Calculated properties

At the r²SCAN level, AlZnAu₆Ba₂ in R3̄m, rhombohedral shows an average volume per atom of 24.3 Å³ per atom.
At the r2SCAN+rVV10 level, Bi₄AgLa₂ in P4̄m2, tetragonal shows an average volume per atom of 30.8 Å³ per atom.